Crystal, Symmetry, System, measured, Method, Remark, Formation energy [eV/atom]
TaTi₅O₁₂, "C2/m, No. 12", -, -, DFT-PBEsol, -, -3.10
In₄N₃P, "R3m, No. 160", -, -, DFT-PBEsol, -, 0.05
InGa₂Al₄P₇, "Imm2, No. 44", -, -, MS-B86bl, doubtful: it includes the strain energy of another functional's geometry, -0.52
CdAlNO, "Pmc2₁, No. 26", -, -, DFT (LDA), doubtful: it includes the strain energy of another functional's geometry, -1.65
ZrMoSi2C4, P3m1, P3m1 order with 30% unlike pairs, -, DFT-HSE06, doubtful: it includes the strain energy of another functional's geometry, 0.16
Ba4TiRu3O12, R-3m, -, -, MS1, doubtful: it includes the strain energy of another functional's geometry, -2.28
Al₃B₄Sb₅As₂, "Imm2, No. 44", -, -, DFT-PBEsol, -, 0.26
Ti₂MoSe₂Te₄, "P3m1, No. 156", -, -, rev-vdW-DF2, -, -0.55
HfZrV₂N₄, "R3m, No. 160", -, -, PET-OMat-S (machine-learned potential), -, -1.38
In₅AlAs₄Sb₂, "Pmm2, No. 25", -, -, LAK, doubtful: it includes the strain energy of another functional's geometry, -0.37
Mn₂FeCoN₄, "I4̄, No. 82", -, -, SevenNet-0 (machine-learned potential), -, -0.20
SnC, R3m, -, -, revTPSS, doubtful: it includes the strain energy of another functional's geometry, 0.64
rock-salt ScN, "Fm3̄m, No. 225", -, formation enthalpy = -68 kcal/mol (298 K), PET-OMat-S (machine-learned potential), -, -1.97
C₂₈H₂₆Pb₂, "P1̄, No. 2", -, -, SevenNet-0+D3(BJ) (machine-learned potential), -, 0.08
chalcopyrite AgAlSe2, I-42d, -, -, MACE-MPA-0 (machine-learned potential), -, -0.63
CsNaBr2, P4/nmm, -, -, DFT-HSE06, -, -1.83
Cr₃C₂, "P4/mbm, No. 127", -, "Cr3C2 (orthorhombic, Pnma): formation enthalpy = -88.8 kJ/mol (298 K)", DFT-PBEsol, doubtful: the cell's symmetry or starting geometry may have kept it from a lower structure, 0.07
Mn₂GeAl, "P4/mmm, No. 123", -, -, MACE-MPA-0 (machine-learned potential), -, -0.15
Sn₂GeSi₅, "Cmm2, No. 35", -, -, DFT (LDA), -, 0.10
Sc4RhPt2Ga, R-3m, -, -, DFT-r2SCAN, -, -1.09
Sc₂In₂Al₃Sb₇, "Cm, No. 8", -, -, PET-OMat-S (machine-learned potential), doubtful: it relaxed to a cell whose proportions differ from the given one's by over 8%, -0.15
Co₂Fe₅Pd, "Imm2, No. 44", -, -, DFT-r2SCAN, doubtful: it includes the strain energy of another functional's geometry, 0.13
Cu₂CdGeSeS₃, "Cm, No. 8", "Cm-type order, 50% pairs of dissimilar atoms", -, DFT-r2SCAN, -, -0.48
SrVF₆, "R3̄m, No. 166", -, -, DFT-r2SCAN, doubtful: it includes the strain energy of another functional's geometry, -3.60